{"compound": "(0001) surface of β-Si3N4 with 6.0 OH and 6.0 NH groups per square nanometre", "system": "reaction OH* + BuSH → SBu* + H2O (BuSH = butanethiol), 10 Pa gas pressure, 1.50 nm² cell", "method": "transition-state theory on ωB97M-V//r²SCAN+rVV10", "remark": "r2SCAN+rVV10 missed its lab check on sticking probabilities; the slab has a lower form", "log10 of the net rate per site in s⁻¹, ignoring competing reactions (150 °C)": -25.9, "log10 of the net rate per site in s⁻¹, ignoring competing reactions (250 °C)": -21.3, "log10 of the net rate per site in s⁻¹, ignoring competing reactions (350 °C)": -18.1, "log10 of the net rate per site in s⁻¹, ignoring competing reactions (450 °C)": -15.8}
{"compound": "near-interfacial V_O in an amorphous Al2O3/In3GaZn2O8 bilayer, both layers amorphous", "system": "2.0 Å from interface 1 in a-Al2O3, coordinated by 2 Al and 1 In", "method": "TASK", "remark": "one site in one model; shallow levels aren't counted; a nearby site is lower; a lower state of another sort isn't counted; includes a wider rearrangement of the stack; a lower structure may be missing", "stable charge with the Fermi level at the VBM of amorphous In3GaZn2O8 [e]": 2, "stable charge with the Fermi level at the CBM of amorphous In3GaZn2O8 [e]": 0.00}
{"compound": "gas-phase dissociation OsCp2 → OsCp + Cp", "method": "ωB97M-V//ωB97X-D3(BJ)", "remark": "not checked against measurements; a structure keeps a stray imaginary mode", "bond dissociation energy at 0 K [eV]": 6.80}
{"compound": "wurtzite AlN with Be on 8.33% of the cation sites and Ge on 8.33% of the cation sites", "system": "stress-free, one quasi-random Al40Be4Ge4N48 cell, single domain", "method": "r²SCAN+rVV10", "remark": "this method missed its lab check", "piezoelectric constant d33 [pm/V]": 4.8, "piezoelectric constant d31 [pm/V]": -1.9, "piezoelectric constant d15 [pm/V]": -2.2, "piezoelectric constant d33,f of a clamped film (along c) [pm/V]": 3.71}
{"compound": "CH3CH(CH3)CH3/Ru(0001) adsorption system", "method": "detailed balance with unit sticking on r²SCAN+rVV10//rev-vdW-DF2", "remark": "the same calculation in rev-vdW-DF2 missed its lab check on binding energies", "log10 of the desorption rate constant in s⁻¹ (200 °C)": 8.3, "log10 of the desorption rate constant in s⁻¹ (300 °C)": 9.5, "log10 of the desorption rate constant in s⁻¹ (400 °C)": 10.3}
{"compound": "the reaction CHCN* → CH* + CN* on W(110)", "method": "harmonic transition-state theory on optB88-vdW//rev-vdW-DF2", "remark": "the same calculation in rev-vdW-DF2 missed its lab check on barriers", "log10 of the forward rate constant in s⁻¹ (200 °C)": 10.0, "log10 of the forward rate constant in s⁻¹ (300 °C)": 10.6, "log10 of the forward rate constant in s⁻¹ (400 °C)": 11.0, "log10 of the backward rate constant in s⁻¹ (300 °C, per site at unit coverages)": -1.2}
{"compound": "elementary step CH2OH* + * → CHOH* + H* on RuAl(100) with Al termination", "method": "harmonic transition-state theory on rev-vdW-DF2", "remark": "this method missed its lab check on barriers", "log10 of the forward rate constant in s⁻¹ (200 °C)": -5.7, "log10 of the forward rate constant in s⁻¹ (300 °C)": -2.4, "log10 of the forward rate constant in s⁻¹ (400 °C)": -0.1, "log10 of the backward rate constant in s⁻¹ (300 °C, per site at unit coverages)": 6.2}
{"compound": "the aqueous cleavage of the Si-N bond of Si(OSiH3)2(NH2)-NHSiH3 (a cluster model of silicon oxynitride) by acid hydrolysis with H3O⁺", "system": "3 further explicit waters, etchant at 1 mol/L, associative path", "method": "ωB97M-V/SMD//B3LYP-D4", "remark": "this method missed its lab check; the change with temperature is unreliable; ωB97M-V's Si-N barriers are far below those from measured etch rates", "Gibbs energy barrier at 80 °C (largest rise from the reactants or any minimum reached first) [kJ/mol]": 35.5, "log10 of the Eyring rate per bond in s⁻¹ (80 °C, 1 mol/L of etchant)": 7.6, "Gibbs energy barrier at 160 °C (largest rise from the reactants or any minimum reached first) [kJ/mol]": 52.3, "log10 of the Eyring rate per bond in s⁻¹ (160 °C, 1 mol/L of etchant)": 6.7}
{"compound": "amorphous In-Ga-Zn oxide (In:Ga:Zn = 2:3:1)", "system": "H atom (neighbours Ga at 1.65 Å (which has 3 O), Ga at 1.75 Å (4 O); nearest O at 2.53 and 2.53 Å) at an O vacancy holding one H (charge -1; as H on metal; the missing O was bonded to 1 In and 2 Ga; nearest metals Ga at 1.6 Å, Ga at 2.2 Å, In at 2.5 Å, Ga at 2.7 Å and Ga at 3.5 Å)", "method": "HSE06 on r²SCAN geometries", "remark": "such values missed their lab check, which had only other elements; a learned potential made the glass; it may ionize in a larger cell; metals trap two of the electrons, and in HSE06 such forms are almost never as stable as charge +1", "quadrupole coupling C_Q of ²H [MHz]": 0.103, "field-gradient asymmetry η": 0.05}
{"compound": "reaction NbH3Cp2(g) + 2 SiH3CH3(g) → NbSi2(s) + 2 CpH(g) + 5/2 H2(g) + 2 CH4(g)", "method": "r²SCAN+rVV10//rev-vdW-DF2", "remark": "this method missed its lab check, putting depositions too far uphill", "electronic reaction energy [eV]": -1.07, "reaction free energy with each gas at 1 bar (200 °C) [eV]": -3.00, "reaction free energy with each gas at 1 bar (300 °C) [eV]": -3.41, "reaction free energy with each gas at 1 bar (400 °C) [eV]": -3.82}
{"compound": "β-Ga2O3", "space_group": "C2/m", "system": "Mn on Ga's site, charge 0, spin 2, on the Ga site with 6 O at a mean 2.00 Å, about C1 symmetry, nucleus: Ga with 4 O at 1.83 to 1.87 Å, 3.31 Å from the atom with the most spin", "method": "DFT-HSE06", "remark": "the isotropic part lacks core polarization", "principal ⁶⁹Ga hyperfine value (smallest in size) [MHz]": 8.24, "principal ⁶⁹Ga hyperfine value (middle in size) [MHz]": 8.26, "principal ⁶⁹Ga hyperfine value (largest in size) [MHz]": 10.4}
{"compound": "InGaZnO4 (R3m) containing 3.1×10²¹ cm⁻³ of Ti_In defects (25% of In sites)", "system": "layered Ga/Zn ordering, periodically repeated neutral impurities, r2SCAN lattice of the pure host crystal, spin-orbit coupling not included", "method": "TASK on r²SCAN geometries", "remark": "the same calculation in HSE06 missed its lab check; dopant states pin the Fermi level, so the carrier count is an estimate", "Fermi level above the valence band edge [eV]": 3.269, "rise of the absorption edge [eV]": 0.602}
{"compound": "Si dangling bond (backed by three Si) with added H near the interface of nitrided SiO2 on Si(001)", "system": "at a depth of 1.4 Å in the Si from interface 1", "method": "DFT-r2SCAN", "remark": "one site in one model; shallow levels aren't counted; a lower structure may be missing", "stable charge across the gap of Si [e]": 0.00}
{"compound": "gaseous SiCl2BrI⁻", "system": "doublet, anion of: bromodichloroiodosilane", "method": "ωB97X-D3(BJ)", "Hirshfeld charge on the Si atom [e]": 0.13, "Hirshfeld charge on each Cl atom [e]": -0.22, "Hirshfeld charge on the Br atom [e]": -0.31, "Hirshfeld charge on the I atom [e]": -0.38, "Hirshfeld spin population on the Si atom": 0.41, "Hirshfeld spin population on each Cl atom": 0.04}
{"compound": "PFO(ads) → PO(ads) + F(ads) on the Rh(211) surface", "method": "r²SCAN+rVV10//rev-vdW-DF2", "remark": "not checked against measurements; the slab's lower magnetic state isn't used", "reaction energy (each species adsorbed separately) [eV]": -0.43}
{"compound": "hydrogen–indium neutral-atom pair in isolation", "system": "CM-frame energies, classical scattering off the repulsive wall of the lowest electronic state found", "method": "scalar-relativistic PBE0", "remark": "not checked against measurements", "momentum-transfer cross section (at 100 eV) [Å²]": 1.11, "momentum-transfer cross section (at 300 eV) [Å²]": 0.531, "momentum-transfer cross section (at 1000 eV) [Å²]": 0.196, "momentum-transfer cross section (at 3000 eV) [Å²]": 0.0627}
{"compound": "gas-phase reaction SnBr4 + HF → SnFBr3 + HBr", "method": "r²SCAN-D4//PBE0-D3(BJ)", "remark": "not checked against measurements", "reaction enthalpy at 298 K [kJ/mol]": 38.4}
{"compound": "defect complex of an oxygen vacancy and an added nitrogen atom near the a-Al2O3/a-InGaZnO4 heterointerface", "system": "at a depth of 1.5 Å in amorphous InGaZnO4 from interface 1", "method": "DFT-HSE06", "remark": "one site in one model", "net spin moment (charge state -1) [μB]": 0.00, "length of the N atom's shortest bond, to Ga (charge state -1) [Å]": 1.896, "intrinsic atomic orbital (IAO) charge of the N atom (charge state -1) [e]": -0.93}
{"compound": "free-standing Hf0.5Zr0.5O2 slab (parent phase: antipolar orthorhombic Pbca, orientation: (001), cation layers: 5)", "system": "indexed with a = 10.0 Å, b = 5.2 Å, c = 5.1 Å, alternating Hf/Zr layers, no adsorbates", "method": "r²SCAN+rVV10", "remark": "not checked against measurements", "surface stress along the cell's 5.24 Å edge (positive if tensile) [N/m]": 0.83, "surface stress perpendicular to the cell's 5.24 Å edge (positive if tensile) [N/m]": 1.15, "magnitude of the shear surface stress along the cell's 5.24 Å edge [N/m]": 0.10}
{"compound": "cubic Dy2O3", "system": "point defect Ta_Dy, substitutional on Wyckoff site 24d with 6 oxygen atoms around it at a mean 2.28 Å, each species in equilibrium with its pure element", "method": "DFT-HSE06", "remark": "a hybrid suits this metal reservoir poorly; the guest's 4f shell is frozen; not checked against measurements", "formation energy with Fermi level in mid gap [eV]": 0.43, "most stable charge with Fermi level in mid gap [e]": 2, "formation energy with Fermi level at valence band top (charge +2) [eV]": -5.04, "formation energy with Fermi level at valence band top (charge +1) [eV]": -0.41, "formation energy with Fermi level at valence band top (charge 0) [eV]": 4.33, "formation energy with Fermi level at valence band top (charge -1) [eV]": 9.51}
{"compound": "B4 ZnO", "system": "point defect Pt_Zn, charge +2, spin 1, about C3v symmetry, nucleus: O with 1 Pt at 2.03 Å and 3 Zn at 2.05 Å, 2.03 Å from the atom with the most spin", "method": "DFT-HSE06", "remark": "the ground state is unsure", "isotropic ¹⁷O hyperfine coupling a [MHz]": -1.99, "axial ¹⁷O hyperfine coupling b (A∥ = a + 2b) [MHz]": 1.47, "quadrupole coupling eQVzz/h of ¹⁷O [MHz]": -5.93, "field-gradient asymmetry η": 0.00, "net spin on the atom (in its Voronoi cell) [electrons]": 0.015, "net p spin on the atom (in its PAW sphere) [electrons]": 0.010}
{"compound": "InP (F-43m) with Te on 3.12% of the P sites (6.1×10²⁰ cm⁻³)", "system": "periodic array of neutral dopants, at the undoped r2SCAN+rVV10 lattice, no spin-orbit coupling", "method": "LAK on r²SCAN geometries", "remark": "not checked against measurements", "Fermi level above the conduction band edge (undoped host with as many electrons in rigid bands) [eV]": 0.819, "density of states at the Fermi level (undoped host with as many electrons in rigid bands) [per eV per cm³]": 5.2e+21}
{"compound": "α-GeSe", "space_group": "Pnma", "system": "P on Ge's site", "method": "DFT-HSE06", "remark": "this method missed its lab check", "transition level above valence band (+1/-1) [eV]": 0.89, "transition level below conduction band (+1/-1) [eV]": 0.47}
{"compound": "reaction Mo((CH3)3CN)2(N(CH3)2)2* → Mo(CH3C(CH2)(CH3)N)((CH3)3CN)(N(CH3)2)2* + H* on Mo(110) precovered with 9.1 NH per nm²", "system": "in-plane cell area 1.75 nm²", "method": "RPBE//rev-vdW-DF2", "remark": "the layer rearranges into a higher form than its reference, and a lower one may exist; getting through the layer probably has a higher barrier; it binds differently on the clean surface", "energy of the transition state less that on the clean surface, both relative to the gas [eV]": 3.47}
{"compound": "Me-amd adsorbed on Cu(111)", "system": "Me-amd: N,N'-dimethylacetamidinate", "method": "optB88-vdW//rev-vdW-DF2", "remark": "the same calculation in rev-vdW-DF2 missed its lab check", "formation energy (against CH4(g), NH3(g) and H2(g)) [eV]": 3.61}
{"compound": "gas-phase dissociative ionization e⁻ + Ru(EtCp)Et → RuEt⁺ (rearranged) + EtCp + 2 e⁻", "method": "B2GP-PLYP-D3(BJ)//ωB97X-D3(BJ)", "remark": "not checked against measurements", "thermochemical threshold energy at 0 K [eV]": 11.32}
{"compound": "gas-phase dissociative ionization e⁻ + BEtCl → BEt⁺ (rearranged) + Cl + 2 e⁻", "method": "r²SCAN-D4//ωB97X-D3(BJ)", "remark": "not checked against measurements", "thermochemical threshold energy at 0 K [eV]": 12.56}
{"compound": "adsorbate-free Si(001)-(2×1) strained biaxially by −1.5% in the surface plane", "system": "reaction Al (adatom) + Si (top layer) → Al (top layer) + Si (adatom) (an adatom's exchange into the top layer), A = 2.29 nm² per surface cell", "method": "r²SCAN+rVV10", "remark": "not checked against measurements; a lower path may exist", "activation barrier [eV]": 1.62, "reverse barrier (from an intermediate) [eV]": 1.23}
{"compound": "gas-phase dissociative electron attachment e⁻ + GaMe2(dmp) → GaMe2 + dmp⁻", "system": "dmp: 3-dimethylaminopropyl", "method": "ωB97M-V//ωB97X-D3(BJ)", "remark": "not checked against measurements", "thermochemical threshold energy at 0 K [eV]": 3.80}
{"compound": "gas-phase reaction PF3 + H2O → PF2(OH) + HF", "method": "ωB97M(2)//PBE0-D3(BJ)", "remark": "not checked against measurements", "reaction enthalpy at 298 K [kJ/mol]": 18.3}
{"compound": "polar orthorhombic ZrO2 (space group 29) with cation-site Sb at 12.5% and compensating O vacancies on 3.12% of the O sublattice", "system": "fully relaxed, single Zr28Sb4O62 SQS", "method": "r²SCAN+rVV10", "mean Born effective charge of Sb [e]": 4.44, "mean Born effective charge of Zr [e]": 5.40, "mean Born effective charge of O [e]": -2.73}
{"compound": "H(ads) on Ir(111) predosed with B to 23.3 atoms per nm²", "system": "in-plane cell area 1.03 nm²", "method": "r²SCAN+rVV10//rev-vdW-DF2", "remark": "the same calculation in rev-vdW-DF2 missed its lab check on clean surfaces; the search may have missed a lower arrangement of the layer", "formation energy (against H2(g)) [eV]": -0.72, "change in adsorption energy from the clean surface (positive if weaker) [eV]": -0.10}